First-principles data

Within r²SCAN, monoclinic WO₂(SeO₃) (Cc) is found to have a c-axis hole effective mass of 1.2 m0, a hole effective mass along the b axis of 1.6 m0 and an effective mass of holes normal to the (100) plane of 15 m0.
tetragonal SrZn₂GaAl (I4mm) was studied in r²SCAN, where its average interband dielectric loss factor ε″ over the 800–2500 nm band equals 19.